According to AM05, C54-TiSi2 has a density of states within about 0.2 eV of the Fermi level of 0.371 states/eV per atom.
At the rev-vdW-DF2 level, an atomically thin sheet of rhombohedral PtNiS2 [R3m] (2-layer) shows a density of states within about 0.2 eV of the Fermi level of 0.589 states/eV per atom.
At the DFT (PBE) level, an atomically thin sheet of Bi2Te3-type In2Te3 (1 monolayer) shows a density of states within about 0.2 eV of the Fermi level of 0.386 states/eV per atom.
At the DFT-LDA level, an atomically thin sheet of monoclinic HfTaS2Te2 [P2/m] (2-layer) shows a density of states within about 0.2 eV of the Fermi level of 0.516 states/eV per atom.
At the DFT (PBEsol) level, the B20 NiSi(001) surface (t_film = 6.8 Å) shows a density of states within about 0.2 eV of the Fermi level of 0.388 states/eV per atom.
At the DFT (PBE) level, a sheet of WMoTe4 [Pmn21] (2 layers) shows a density of states within about 0.2 eV of the Fermi level of 0.235 states/eV per atom.
At the DFT (PBEsol) level, ε-Ag3Sn [Pmmn] shows a density of states within about 0.2 eV of the Fermi level of 0.277 states/eV per atom.
According to optB88-vdW, an atomically thin sheet of monoclinic WReS4 [Cm] (1 monolayer) has a density of states within about 0.2 eV of the Fermi level of 0.542 states/eV per atom.
According to DFT (r2SCAN), an atomically thin sheet of monoclinic PdTaNbSe6 [Cm] (2-layer) has a density of states within about 0.2 eV of the Fermi level of 0.130 states/eV per atom.
According to revPBE, the (10-10) surface of HfTa2C3 [P-3m1] (5.5 Å film) has a density of states within about 0.2 eV of the Fermi level of 0.506 states/eV per atom.
According to DFT (PBEsol), the FeB-type TiSi(010) surface (t_film = 9.1 Å) has a density of states within about 0.2 eV of the Fermi level of 0.594 states/eV per atom.
At the DFT (r2SCAN) level, the tetragonal AgCuIn4(100) surface [I422] (t_film = 13.5 Å) shows a density of states within about 0.2 eV of the Fermi level of 0.380 states/eV per atom.
According to DFT-LDA, the (111) surface of Al [Fm-3m] (11.7 Å film) has a density of states within about 0.2 eV of the Fermi level of 0.469 states/eV per atom.
At the DFT (r2SCAN) level, tetragonal HfTaNbC3 [I4mm] shows a density of states within about 0.2 eV of the Fermi level of 0.302 states/eV per atom.
At the DFT (PBEsol) level, the tetragonal TiVO4(100) surface [P-421m] (t_film = 9.1 Å) (remark: doubtful) shows a density of states within about 0.2 eV of the Fermi level of 0.233 states/eV per atom and a spin polarisation near the Fermi level of 97.53 %.
According to DFT (r2SCAN), the rock salt TiC(001) surface [Fm-3m] (t_film = 6.4 Å) has a density of states within about 0.2 eV of the Fermi level of 0.168 states/eV per atom.
At the DFT (PBEsol) level, the orthorhombic ordered Hf0.5Ti0.5Si2(110) surface [F222] (t_film = 4.2 Å) (remark: doubtful) shows a density of states within about 0.2 eV of the Fermi level of 0.446 states/eV per atom.
At the DFT (PBEsol) level, a (0001) surface slab of Ag (thickness ≈ 12 Å, Cu substituted for the outermost Ag) shows a density of states within about 0.2 eV of the Fermi level of 0.334 states/eV per atom.
At the DFT (PBE) level, the rhombohedral NbSiC2(11-20) surface [R3m] (t_film = 9.6 Å) shows a density of states within about 0.2 eV of the Fermi level of 0.315 states/eV per atom.
At the revPBE level, the (110) surface of WGeSi [I4mm] (9.3 Å film) shows a density of states within about 0.2 eV of the Fermi level of 0.599 states/eV per atom.
According to DFT (PBE), the (001) surface of MnP-type PdSi [Pnma] (15.4 Å film) has a density of states within about 0.2 eV of the Fermi level of 0.384 states/eV per atom.
According to DFT (PBEsol), a (10-10) surface slab of AuS (thickness ≈ 10 Å, Te substituted for the outermost S) has a density of states within about 0.2 eV of the Fermi level of 0.873 states/eV per atom.
According to DFT (r2SCAN), the B19 Mg0.5Cd0.5(110) surface (t_film = 4.1 Å) has a density of states within about 0.2 eV of the Fermi level of 0.471 states/eV per atom.
According to BLYP, the orthorhombic CoPt2Ni(110) surface [Pmmm] (t_film = 8.6 Å) has a density of states within about 0.2 eV of the Fermi level of 1.198 states/eV per atom, a spin polarisation near the Fermi level of -59.49 % and a largest spin moment on one atom of 1.920 μB.